PBEsol gives (Sc, Ta) co-doped monoclinic ZrO$_2$ (P21/c) with 6.25% Sc and 6.25% Ta on the cation sites (stress-free, one quasi-random Zr28Sc2Ta2O64 cell) (remark: not checked against measurements) a mean optical dielectric constant of 5.34.
r2SCAN predicts that (Gd, Nb) co-doped monoclinic HfO$_2$ (P21/c) with 6.25% Gd and 6.25% Nb on the cation sites (stress-free, one quasi-random Hf28Gd2Nb2O64 cell) (remark: not checked against measurements) has a mean optical dielectric constant of 4.65.
PBEsol predicts that P42/nmc ZrO$_2$ containing 12.5 cation% La, 6.25 cation% Ge and compensating vacancies on 3.12% of O sites (stress-free, one quasi-random Zr26La4Ge2O62 cell) (remark: not checked against measurements; the tetragonal cell is distorted, and is tetragonal only on average) has a mean optical dielectric constant of 5.37.
r2SCAN predicts that ZrO$_2$ in the tetragonal P42/nmc phase with 3.12% gallium and 3.12% niobium substitution on the cation sublattice (stress-free, one quasi-random Zr30GaNbO64 cell) (remark: not checked against measurements) has a mean optical dielectric constant of 5.08.
PBEsol predicts that monoclinic (P21/c) HfO2 with La on 6.25% of the cation sites and Mo on 3.12% of the cation sites (stress-free, one quasi-random Hf29La2MoO64 cell) (remark: not checked against measurements) has a mean optical dielectric constant of 5.11.
r2SCAN+rVV10 gives tetragonal (P42/nmc) ZrO2 with Mg on 6.25% of the cation sites and compensating vacancies on 3.12% of the O sites (stress-free, one quasi-random Zr30Mg2O62 cell) (remark: not checked against measurements) a mean optical dielectric constant of 4.95.
PBEsol gives Fe-doped polar orthorhombic HfO$_2$ (Pca2₁) with Fe on 18.8% of cation sites and charge-compensating vacancies on 4.69% of O sites (stress-free, one quasi-random Hf26Fe6O61 cell) (remark: not checked against measurements; the gap is narrow, which makes responses unsure) a mean optical dielectric constant of 5.66.
PBEsol predicts that tetragonal (P42/nmc) HfO2 with Sc on 6.25% of the cation sites and compensating vacancies on 1.56% of the O sites (clamped to the polar phase's (111) plane at +1% biaxial strain, in its own lowest orientation, one quasi-random Hf30Sc2O63 cell) (remark: not checked against measurements; the tetragonal cell is distorted, and is tetragonal only on average) has a mean optical dielectric constant of 5.09.
r2SCAN+rVV10 predicts that (In, Ta) co-doped monoclinic Hf$_{0.5}$Zr$_{0.5}$O$_2$ (P21/c) with 12.5% In and 12.5% Ta on the cation sites (stress-free, one quasi-random Hf12Zr12In4Ta4O64 cell) (remark: not checked against measurements) has a mean optical dielectric constant of 4.80.
r2SCAN predicts that monoclinic (P21/c) HfO2 with Al on 12.5% of the cation sites and compensating vacancies on 3.12% of the O sites, with the dopants clustered on neighbouring sites (stress-free, Hf28Al4O62 cell) (remark: not checked against measurements) has a mean optical dielectric constant of 4.36.
PBEsol gives monoclinic (P21/c) HfO2 with La on 12.5% of the cation sites and compensating vacancies on 3.12% of the O sites, with the dopants clustered on neighbouring sites (stress-free, Hf28La4O62 cell) (remark: not checked against measurements) a mean optical dielectric constant of 4.89.
r2SCAN+rVV10 predicts that Fe-doped polar orthorhombic ZrO$_2$ (Pca2₁) with Fe on 18.8% of cation sites and charge-compensating vacancies on 4.69% of O sites (stress-free, one quasi-random Zr26Fe6O61 cell) (remark: not checked against measurements) has a mean optical dielectric constant of 5.28.
PBEsol gives monoclinic (P21/c) Hf0.5Zr0.5O2 with Yb on 12.5% of the cation sites and compensating vacancies on 3.12% of the O sites (stress-free, one quasi-random Hf14Zr14Yb4O62 cell) (remark: not checked against measurements) a mean optical dielectric constant of 4.94.
LDA predicts that P42/nmc ZrO$_2$ containing 12.5 cation% Y, 6.25 cation% Ce and compensating vacancies on 3.12% of O sites (stress-free, one quasi-random Zr26Y4Ce2O62 cell) (remark: not checked against measurements) has a mean optical dielectric constant of 5.54.
LDA gives tetragonal (P42/nmc) ZrO2 with Lu on 3.12% of the cation sites and Nb on 3.12% of the cation sites (stress-free, one quasi-random Zr30LuNbO64 cell) (remark: not checked against measurements) a mean optical dielectric constant of 5.61.
r2SCAN predicts that Al,Si-codoped polar orthorhombic (Pca2_1) Hf$_{0.5}$Zr$_{0.5}$O$_2$ with Al on 6.25% and Si on 3.12% of the cation sites and compensating vacancies on 1.56% of the O sites (stress-free, one quasi-random Zr15Hf14Al2SiO63 cell) (remark: not checked against measurements; the polar phase is strongly distorted) has a mean optical dielectric constant of 4.72.
r2SCAN+rVV10 predicts that tetragonal P42/nmc HfO$_2$ with Gd substituting 6.25% of the cation sites and charge-compensating vacancies on 1.56% of the O sites (clamped to the polar phase's (001) plane at +3% biaxial strain, in its own lowest orientation, one quasi-random Hf30Gd2O63 cell) (remark: not checked against measurements; the tetragonal cell is distorted, and is tetragonal only on average) has a mean optical dielectric constant of 4.52.
r2SCAN predicts that Eu-doped monoclinic Hf$_{0.5}$Zr$_{0.5}$O$_2$ (P21/c) with Eu on 6.25% of cation sites and charge-compensating vacancies on 1.56% of O sites (stress-free, one quasi-random Hf15Zr15Eu2O63 cell) (remark: not checked against measurements) has a mean optical dielectric constant of 4.64.
r2SCAN predicts that Sb-doped monoclinic ZrO$_2$ (P21/c) with Sb on 18.8% of cation sites and charge-compensating vacancies on 4.69% of O sites (stress-free, one quasi-random Zr26Sb6O61 cell) (remark: not checked against measurements) has a mean optical dielectric constant of 5.09.
PBEsol predicts that La-doped polar orthorhombic HfO$_2$ (Pca2₁) with La on 18.8% of cation sites and charge-compensating vacancies on 4.69% of O sites (stress-free, one quasi-random Hf26La6O61 cell) (remark: not checked against measurements; the polar phase is strongly distorted) has a mean optical dielectric constant of 5.02.
HSE06 gives tetragonal (P42/nmc) ZrO2 with Sc on 12.5% of the cation sites and Nb on 12.5% of the cation sites (stress-free, one quasi-random Zr24Sc4Nb4O64 cell) (remark: not checked against measurements) a mean optical dielectric constant of 4.76.
LDA predicts that tetragonal (P42/nmc) HfO2 with La on 3.12% of the cation sites and F on 1.56% of the anion sites (stress-free, one quasi-random Hf31LaO63F cell) (remark: not checked against measurements; the tetragonal cell is distorted, and is tetragonal only on average) has a mean optical dielectric constant of 5.15.
HSE06 predicts that polar orthorhombic (Pca21) ZrO2 with La on 6.25% of the cation sites, Si on 3.12% of the cation sites and compensating vacancies on 1.56% of the O sites (stress-free, one quasi-random Zr29La2SiO63 cell) (remark: not checked against measurements; the polar phase is strongly distorted) has a mean optical dielectric constant of 4.57.
HSE06 gives polar orthorhombic (Pca21) Hf0.5Zr0.5O2 with Y on 6.25% of the cation sites and F on 3.12% of the anion sites (stress-free, one quasi-random Hf15Zr15Y2O62F2 cell) (remark: not checked against measurements) a mean optical dielectric constant of 4.45.